Computed values

Formula & System & Theory & Remark & Defect-induced increase in the s-electron population of the atom's sphere \\
\hline
InGaZnO₄ in the amorphous phase & In atom (with a share of the trapped electrons; neighbours O at 2.08, 2.12 and 2.30 Å; nearest metal Zn at 2.50 Å; 2.98 Å from the defect) at an O vacancy holding one H (charge -1; as H on metal; the missing O was bonded to 1 In and 3 Zn; nearest metals Zn at 1.7 Å, Zn at 1.9 Å, Zn at 2.6 Å, In at 3.1 Å and Ga at 3.3 Å) & r²SCAN & a learned potential made the glass; metals trap two of the electrons, and in HSE06 such forms are almost never as stable as charge +1 & 0.22 \\